DFT results

When the gas-phase reaction Si(CH3)2(N(CH3)2)2 + SiF(OH)(OSiH3)2 → Si(CH3)2(N(CH3)2)(OSiF(OSiH3)2) + HN(CH3)2 (second reactant: a molecular model of a silanol beside a fluoride; surface modeled: silica) is calculated with PBE0-D3(BJ)//ωB97X-D3(BJ) (remark: not checked against measurements), the molar reaction enthalpy ΔrH at T = 298 K is -78.2 kJ mol⁻¹. When the gas-phase reaction Al(CH3CH(CH2)CH3)2(EtCp) → Al(CH3CH(CH2)CH3)2 + EtCp is calculated with CCSD(T)//PBE0-D3(BJ) (remark: not checked against measurements), the enthalpy change for the reaction at 298 K is 335.5 kJ mol⁻¹. We ran PBE0-D3(BJ) on the gas-phase reaction MgF2 + NH3 → MgF(NH2) + HF (remark: not checked against measurements) and found that its ΔH(298 K) of reaction is 112.0 kJ mol⁻¹ and its entropy change of the reaction at 298 K and 1 bar is 12 J/(mol K). When the insertion reaction SiH3N(CH3)2 + SiCl2 → CH3N(CH3)SiH2SiHCl2 in the gas phase is calculated with r2SCAN-D4//ωB97X-D3(BJ), the molar reaction enthalpy ΔrH at T = 298 K is -155.0 kJ mol⁻¹. When the gas-phase reaction SiF3(NHEt) → SiHF3 + HN=CHMe is calculated with ωB97M(2)//PBE0-D3(BJ) (remark: not checked against measurements), the ΔH(298 K) of reaction is 163.2 kJ mol⁻¹. We ran CCSD(T)//PBE0-D3(BJ) on the gas-phase reaction Ta(OEt)5 + HF → TaF(OEt)4 + EtOH (remark: not checked against measurements) and found that its ΔH(298 K) of reaction is -36.2 kJ mol⁻¹. When the gas-phase protolysis Si(CH3)3(N(CH3)2) + CH3OH → Si(CH3)3(OCH3) + HN(CH3)2 is calculated with PBE0-D3(BJ)//ωB97X-D3(BJ), the molar reaction enthalpy ΔrH at T = 298 K is -47.1 kJ mol⁻¹. When the gas-phase reaction SiHCl3 + H2O → SiCl3(OH) + H2 is calculated with PBE0-D3(BJ), the ΔH(298 K) of reaction is -86.8 kJ mol⁻¹ and the entropy change of the reaction at 298 K and 1 bar is -21 J/(mol K).